Simulation summary

[GGA-PBE] monoclinic ordered Co2Hf0.5Zr0.5Si2 in C2/m, no. 12, +2% uniaxial strain along [100]: average DOS within approximately ±0.2 eV of the Fermi level = 0.496 states/eV per atom, strain energy Es = 4.275 meV atom⁻¹, uniaxial normal stress (compression negative) = 5.219 GPa
[PET-OMAD-S (machine-learned potential)] monoclinic ordered Ni2Ge0.25Si0.75 in Pm, no. 6, -3.6% uniaxial strain along [001], other dimensions held: strain energy Es = 16.07 meV atom⁻¹, uniaxial normal stress (compression negative) = -13.86 GPa
[PBE+D3(BJ)] monoclinic GaB3N2P2 in Cm, no. 8, -1% biaxial strain in the (001) plane: V/N = 11 Å^3/atom
[DFT-LDA] LaAlSi in I41md, +2.4% biaxial strain in the (001) plane, other dimensions held: average nearest-neighbor distance = 2.707 angstrom, shortest La–neighbor distance in the first coordination shell = 3.244 angstrom, maximum first-shell La–neighbour separation r_max = 3.309 angstrom
[r²SCAN] AlN in P63/mmc: directional harmonic mean hole mass ⟨1/mh*⟩⁻¹ = 2.001 m_e
[PET-OMat-S (machine-learned potential)] CdHgSnSe4 in I-4: heat of formation = -0.4 eV/atom
[r²SCAN] rock-salt barium monotelluride in Fm-3m, no. 225, +2.4% uniaxial strain along [001], other dimensions held: strain energy Es = 5.211 meV atom⁻¹, uniaxial normal stress (compression negative) = 1.491 GPa
[GGA-PBE] monoclinic MnFePt2 in P2/m, no. 10, on the lattice of MnFeCo2: average nearest-neighbor distance = 2.456 angstrom, average nearest-neighbor distance at the 14-coordinate Pt site = 2.632 angstrom
[GGA-PBE] orthorhombic Cs3KRb2Cl3Br3 in Cmm2, no. 35: V/N = 36 Å^3/atom
[GGA-PBEsol] rhombohedral KSe3I in R3m, no. 160: density = 3.669 g cm⁻³, average nearest-neighbor distance = 2.758 angstrom, cell length a = 7.849 angstrom, c-axis length = 10.25 angstrom, average first-shell bond length around the Se site = 2.438 angstrom
[GGA-PBEsol] C36 TaCo2 in P63/mmc: magnetization M = 0.1 Bohr magnetons per atom
[DFT-LDA] In2PSb in Cm, -0.5% biaxial strain in the (001) plane: cell length a = 6.163 angstrom, b lattice parameter = 5.500 angstrom, c-axis length = 6.206 angstrom, density = 6.913 g cm⁻³, average nearest-neighbor distance = 2.667 angstrom, shortest P–neighbor distance in the first coordination shell = 2.652 angstrom